Calculated properties

Task: estimate the MACE-MPA-0 (machine-learned potential) result for AlPbO$_3$ (space group P$\bar{3}$1m) (remark: without LO-TO splitting).
Answer: ω$_{max}$(Γ) 557 cm^-1

Task: estimate the DFT-PBEsol result for VTaNb (space group I4mm) (remark: without LO-TO splitting).
Answer: ω$_{max}$(Γ) 212 cm^-1

Task: estimate the DFT-r2SCAN result for Cu$_2$CdCl$_4$ (space group P$\bar{4}$2m) (remark: without LO-TO splitting).
Answer: ω$_{max}$(Γ) 269 cm^-1

Task: estimate the DFT-PBEsol result for CuSi (space group Pm$\bar{3}$m) (remark: without LO-TO splitting).
Answer: ω$_{max}$(Γ) 159 cm^-1